Calculated properties

## LiCaP [Pnma]
r2SCAN meta-GGA results
average volume of lithium atoms by Bader partitioning: 3.6 Å3
average volume of calcium atoms by Bader partitioning: 14.2 Å3
average volume of phosphorus atoms by Bader partitioning: 39.2 Å3

## KCuZnS2 [Cmme]
r2SCAN meta-GGA results
average volume of potassium atoms by Bader partitioning: 22.1 Å3
average volume of copper atoms by Bader partitioning: 16.9 Å3
average volume of zinc atoms by Bader partitioning: 12.5 Å3
average volume of sulfur atoms by Bader partitioning: 29.4 Å3

## Y2NiN2 [I4/mmm]
r2SCAN meta-GGA results
average volume of yttrium atoms by Bader partitioning: 13.3 Å3
average volume of nickel atoms by Bader partitioning: 17.3 Å3
average volume of nitrogen atoms by Bader partitioning: 13.7 Å3

## CrNb2Se4 [C2/m]
r2SCAN meta-GGA results
average volume of chromium atoms by Bader partitioning: 11.4 Å3
average volume of niobium atoms by Bader partitioning: 14.4 Å3
average volume of selenium atoms by Bader partitioning: 24.8 Å3

## Pd5SnSb [P4/mmm]
r2SCAN meta-GGA results
average volume of palladium atoms by Bader partitioning: 17.4 Å3
average volume of tin atoms by Bader partitioning: 15.9 Å3
average volume of antimony atoms by Bader partitioning: 18.7 Å3

## MoCr4Ga [F-43m]
r2SCAN meta-GGA results
average volume of molybdenum atoms by Bader partitioning: 16.3 Å3
average volume of chromium atoms by Bader partitioning: 11.4 Å3
average volume of gallium atoms by Bader partitioning: 13.8 Å3

## KBi [P21/c]
r2SCAN+rVV10 results
average volume of potassium atoms by Bader partitioning: 24.4 Å3
average volume of bismuth atoms by Bader partitioning: 54.5 Å3

## CaUBr6 [C2/c]
r2SCAN+rVV10 results
average volume of calcium atoms by Bader partitioning: 13.6 Å3
average volume of uranium atoms by Bader partitioning: 20.0 Å3
average volume of bromine atoms by Bader partitioning: 40.7 Å3

## SrLa2Bi9 [P4/mmm]
r2SCAN+rVV10 results
average volume of strontium atoms by Bader partitioning: 19.7 Å3
average volume of lanthanum atoms by Bader partitioning: 24.0 Å3
average volume of bismuth atoms by Bader partitioning: 33.9 Å3

## Cu2PtSe4 [Imma]
r2SCAN meta-GGA results
average volume of copper atoms by Bader partitioning: 13.4 Å3
average volume of platinum atoms by Bader partitioning: 17.5 Å3
average volume of selenium atoms by Bader partitioning: 23.8 Å3

## SrLaPd2Ge4 [Amm2]
r2SCAN meta-GGA results
average volume of strontium atoms by Bader partitioning: 18.7 Å3
average volume of lanthanum atoms by Bader partitioning: 22.8 Å3
average volume of palladium atoms by Bader partitioning: 21.0 Å3
average volume of germanium atoms by Bader partitioning: 22.0 Å3

## epsilon-silver vanadium oxide [C2/m]
r2SCAN meta-GGA results
average volume of silver atoms by Bader partitioning: 17.9 Å3
average volume of vanadium atoms by Bader partitioning: 6.6 Å3
average volume of oxygen atoms by Bader partitioning: 12.8 Å3

## Sb16Se21S3 [P-1]
r2SCAN+rVV10 results
average volume of antimony atoms by Bader partitioning: 23.9 Å3
average volume of selenium atoms by Bader partitioning: 30.4 Å3
average volume of sulfur atoms by Bader partitioning: 27.4 Å3

## Ti2AuIn [Pmmn]
r2SCAN meta-GGA results
average volume of titanium atoms by Bader partitioning: 12.6 Å3
average volume of gold atoms by Bader partitioning: 25.4 Å3
average volume of indium atoms by Bader partitioning: 21.5 Å3

## MgSe2O6F2 [P-3]
r2SCAN+rVV10 results
average volume of magnesium atoms by Bader partitioning: 4.6 Å3
average volume of selenium atoms by Bader partitioning: 8.3 Å3
average volume of oxygen atoms by Bader partitioning: 16.2 Å3
average volume of fluorine atoms by Bader partitioning: 15.7 Å3

## LaY3Co8 [R3m]
r2SCAN meta-GGA results
average volume of lanthanum atoms by Bader partitioning: 19.8 Å3
average volume of yttrium atoms by Bader partitioning: 14.5 Å3
average volume of cobalt atoms by Bader partitioning: 15.7 Å3

## SrCaGa2Si2 [P63/mmc]
r2SCAN meta-GGA results
average volume of strontium atoms by Bader partitioning: 20.1 Å3
average volume of calcium atoms by Bader partitioning: 14.2 Å3
average volume of gallium atoms by Bader partitioning: 22.8 Å3
average volume of silicon atoms by Bader partitioning: 28.1 Å3

## Sc5Sb2 [Cmcm]
r2SCAN meta-GGA results
average volume of scandium atoms by Bader partitioning: 16.5 Å3
average volume of antimony atoms by Bader partitioning: 40.0 Å3

## ScAm3O6 [R-3]
r2SCAN meta-GGA results
average volume of scandium atoms by Bader partitioning: 8.5 Å3
average volume of americium atoms by Bader partitioning: 18.8 Å3
average volume of oxygen atoms by Bader partitioning: 14.8 Å3

## Ca3AuO [Pm-3m]
r2SCAN meta-GGA results
average volume of calcium atoms by Bader partitioning: 14.4 Å3
average volume of gold atoms by Bader partitioning: 47.9 Å3
average volume of oxygen atoms by Bader partitioning: 15.6 Å3

## HfNi2Zn3 [P6/mmm]
r2SCAN meta-GGA results
average volume of hafnium atoms by Bader partitioning: 15.4 Å3
average volume of nickel atoms by Bader partitioning: 13.8 Å3
average volume of zinc atoms by Bader partitioning: 13.3 Å3

## EuZn [Pm-3m]
r2SCAN meta-GGA results
average volume of europium atoms by Bader partitioning: 22.5 Å3
average volume of zinc atoms by Bader partitioning: 28.9 Å3

## Mg3Ru5P4 [Pm]
r2SCAN meta-GGA results
average volume of magnesium atoms by Bader partitioning: 5.3 Å3
average volume of ruthenium atoms by Bader partitioning: 17.4 Å3
average volume of phosphorus atoms by Bader partitioning: 16.5 Å3

## ZnSnSbP [Cc]
r2SCAN+rVV10 results
average volume of zinc atoms by Bader partitioning: 16.5 Å3
average volume of tin atoms by Bader partitioning: 25.7 Å3
average volume of antimony atoms by Bader partitioning: 35.7 Å3
average volume of phosphorus atoms by Bader partitioning: 27.3 Å3

## Ca4NF5 [Immm]
r2SCAN meta-GGA results
average volume of calcium atoms by Bader partitioning: 12.1 Å3
average volume of nitrogen atoms by Bader partitioning: 19.3 Å3
average volume of fluorine atoms by Bader partitioning: 16.1 Å3

## Sr3CrP3 [Cmce]
r2SCAN+rVV10 results
average volume of strontium atoms by Bader partitioning: 20.4 Å3
average volume of chromium atoms by Bader partitioning: 12.2 Å3
average volume of phosphorus atoms by Bader partitioning: 37.2 Å3

## Bi6ZnO4(AsO4)4 [P1]
r2SCAN meta-GGA results
average volume of bismuth atoms by Bader partitioning: 18.7 Å3
average volume of zinc atoms by Bader partitioning: 10.3 Å3
average volume of arsenic atoms by Bader partitioning: 7.7 Å3
average volume of oxygen atoms by Bader partitioning: 14.4 Å3

## Cu2MnGeTe2S2 [Fmm2]
r2SCAN meta-GGA results
average volume of copper atoms by Bader partitioning: 15.2 Å3
average volume of manganese atoms by Bader partitioning: 15.3 Å3
average volume of germanium atoms by Bader partitioning: 17.1 Å3
average volume of tellurium atoms by Bader partitioning: 35.2 Å3
average volume of sulfur atoms by Bader partitioning: 25.2 Å3

## Pd2Pt8Ge [C2/m]
r2SCAN meta-GGA results
average volume of palladium atoms by Bader partitioning: 14.0 Å3
average volume of platinum atoms by Bader partitioning: 15.9 Å3
average volume of germanium atoms by Bader partitioning: 11.3 Å3

## CaAg [Pnma]
r2SCAN meta-GGA results
average volume of calcium atoms by Bader partitioning: 16.3 Å3
average volume of silver atoms by Bader partitioning: 37.2 Å3

## LaZnGe [P63/mmc]
r2SCAN meta-GGA results
average volume of lanthanum atoms by Bader partitioning: 23.4 Å3
average volume of zinc atoms by Bader partitioning: 18.8 Å3
average volume of germanium atoms by Bader partitioning: 27.3 Å3

## Ag3Ga2Al6 [R-3m]
r2SCAN meta-GGA results
average volume of silver atoms by Bader partitioning: 19.8 Å3
average volume of gallium atoms by Bader partitioning: 19.2 Å3
average volume of aluminum atoms by Bader partitioning: 13.8 Å3